cubic ordered Mg0.125Zn0.875Se (F-43m), phosphorus dopant on a zinc site, an ordered alloy, on the 24g site with 4 Se neighbours at a mean 2.46 Å
functional: DFT-r2SCAN
local moment on the P atom (charge 0, in its PAW sphere): 0.34 μB